DFT results

C5H6ClN3O in P21/c
functional: r2SCAN+rVV10
nearest-neighbour bond length d(H–N): 1.01 Å
nearest-neighbour bond length d(C–H): 1.08 Å
nearest-neighbour bond length d(C–N): 1.32 Å
nearest-neighbour bond length d(C–O): 1.34 Å
nearest-neighbour bond length d(C–Cl): 1.75 Å

Ba3AsN in C2/m
functional: r2SCAN+rVV10
N 2p PDOS per atom integrated over occupied states: 4.7
occupied N 2p band center relative to the valence band maximum: -1.26 eV

BiSr6As2I3 in C2/m
functional: r2SCAN+rVV10
⟨V_Bader⟩(Sr): 21.5 Å^3
⟨V_Bader⟩(Bi): 57.8 Å^3
⟨V_Bader⟩(As): 47.5 Å^3
⟨V_Bader⟩(I): 54.3 Å^3

Cr4O7 in P-1
functional: r2SCAN+U
nearest-neighbour bond length d(Cr–O): 1.86 Å